rev-vdW-DF2 run on HI on Ir(111) with 5.8 preadsorbed I atoms per nm², 1.03 nm² surface supercell finished: shortest bond from adsorbate H to surface Ir = 1.71 Å, I-H bond length within the adsorbate = 2.10 Å